Simulation summary

[r2SCAN+SOC] La₃AgSiS₇ [P6₃]: SOC-induced valence-band spin splitting = 26 meV, spin splitting of the conduction band = 0.00 meV
[r2SCAN] Be₃AlH₉ [Cc]: valence-band separation Ev1 − Ev2 = 0.09 eV